Calculated properties

We ran r2SCAN molecular dynamics on the recoil ejection of SiF from the surface of α-quartz SiO2(0001), initially bare and closed by siloxane bridges, with 0.7 HF per nm² added (SiF with 3 Si-O bonds to the surface given 23.94 eV of translational energy straight out along the normal, its Si starting 1.52 Å under the highest atom, single run in a 1.44 nm² cell at 0 K) and found that its net spin moment inside the atomic spheres of the SiF at 58.77 fs is 0.01 μ_B, its net spin moment inside the atomic spheres of the SiF at 71.03 fs is 0.15 μ_B and its net spin moment inside the atomic spheres of the SiF at 84.41 fs is 0.19 μ_B.